Computed values

With RPBE on rescaled rev-vdW-DF2 geometries, we obtain for H_ad on the (111) face of Cu (2.0 H atoms/nm², most stable site) (remark: the same calculation in rev-vdW-DF2 missed its lab check on pure metals) an adsorption energy (H taken from gaseous ½ H2, negative if exothermic) of -0.07 eV.

With HSE06-D3//r2SCAN+rVV10, we obtain for AlMe2Cl adsorbed on α-cristobalite SiO2(101) with 2.4 OSiMe3 and 2.4 OH per nm² (coverage 0.61 per nm², intact) (remark: not checked against measurements; distant slab atoms move, so it may depend on the cell's size; one of several forms of this termination) an adsorption energy (against half a free [AlMe2Cl]2 molecule) of -0.52 eV.

Calculations on Cl₂/porous graphene (one molecule, free-standing sheet, fused two-ring C10 unit removed, 8 rim atoms with one H each) with HSE06-D3(BJ) on r2SCAN+rVV10 geometries (remark: r2SCAN+rVV10 missed its lab check on the few such cases measured; the molecule can also react with the sheet) yield an adsorption energy (in its physisorption well, negative if bound) of -0.190 eV.

With rev-vdW-DF2, we obtain for atomic phosphorus adsorbed on the Al–Rh-terminated (110) surface of RhAl (1.3 P atoms/nm², most stable site) (remark: this method missed its lab check on pure metals) an adsorption energy (P taken from gaseous PH3 minus 3/2 H2, negative if exothermic) of -0.76 eV.

Calculations on one CO molecule on free-standing monolayer h-BN with a triangular nine-atom hole (six B and three N) whose 9 rim atoms each carry one H with r2SCAN+rVV10 (remark: r2SCAN+rVV10 missed its lab check on the few such cases measured) yield an adsorption energy (in its physisorption well on the way in, negative if bound) of -0.185 eV, an energy relative to the free gas (in its well within the opening) of -0.185 eV, an adsorption energy (in its physisorption well on the way out, negative if bound) of -0.124 eV, a barrier to pass through the sheet from its deepest physisorption well of 0.185 eV and a barrier from its well within the opening to the highest point of its way through of 0.184 eV.

With rev-vdW-DF2//r2SCAN+rVV10, we obtain for AlMe2Cl adsorbed on bare InAs(110) (coverage 0.64 per nm², intact) (remark: the same calculation in r2SCAN+rVV10 missed its lab check) an adsorption energy (against half a free [AlMe2Cl]2 molecule) of -0.72 eV.

With HSE06-D3//r2SCAN+rVV10, we obtain for AlMe2Cl on the 2×1-reconstructed Si(100) surface, H-terminated with one H on each dimer atom (coverage 0.85 per nm², intact) (remark: not checked against measurements) an adsorption energy (against half a free [AlMe2Cl]2 molecule) of -0.03 eV.

With ωB97M-V//r2SCAN+rVV10, we obtain for the reaction InCH3(g) → InCH3* (adsorption of a growth species) on clean GaN(10-10) (1.32 nm² cell) (remark: not checked against measurements) an adsorption energy (negative if bound) of -2.18 eV.

With ωB97M-V//r2SCAN+rVV10, we obtain for dimethylaluminum chloride (DMAC) adsorbed on H-terminated Ge(111) with one H per outermost Ge atom (coverage 0.80 per nm², intact) (remark: not checked against measurements) an adsorption energy (against half a free [AlMe2Cl]2 molecule) of 0.18 eV.

Calculations on Si_ad on the (111) face of Rh (1.8 Si atoms/nm², most stable site) with RPBE on rescaled rev-vdW-DF2 geometries (remark: the same calculation in rev-vdW-DF2 missed its lab check on pure metals) yield an adsorption energy (Si taken from solid Si, negative if exothermic) of -1.14 eV.

Calculations on AlMe3 adsorbed on GaAs(100)-(2×2), ending in As dimers with one H each (coverage 0.78 per nm², intact) with RPBE-D3//r2SCAN+rVV10 (remark: not checked against measurements) yield an adsorption energy (against half a free Al2Me6 molecule) of -0.42 eV.

Calculations on AlMe3 adsorbed on bare β-Si3N4(0001) (coverage 0.67 per nm², intact) with rev-vdW-DF2//r2SCAN+rVV10 (remark: not checked against measurements; the surface is metastable, as it has a lower form; at best metastable, as a reacted form is lower in r2SCAN+rVV10) yield an adsorption energy (against half a free Al2Me6 molecule) of -2.17 eV.